Computed values

Within r2SCAN+rVV10, a selenium-on-chlorine substitution (Se_Cl) (6-fold site) in RbCl₂ (I4/mmm, no. 139) (1 in 20) (remark: doubtful: the cell's symmetry or starting geometry may have kept it from a lower structure) is found to have an energy of substitution of 2.48 eV.

Within rev-vdW-DF2, Ge substituting for Se in tetradymite-type Sb2SeTe2 (R-3m) (1 in 7) (remark: doubtful: it includes the strain energy of another functional's geometry) is found to have an energy of substitution of 1.73 eV.

A mercury-on-gallium substitution (Hg_Ga) (site 2 of 2) in VGa₃ (I4/mmm, no. 139) (1 in 27) was studied in AM05 (remark: doubtful: it includes the strain energy of another functional's geometry), where its energy of substitution equals 0.11 eV.

A chromium-on-zinc substitution (Cr_Zn) in chalcopyrite-type ZnGeP₂ (1 in 8) was studied in r2SCAN, where its energy of substitution equals 1.06 eV.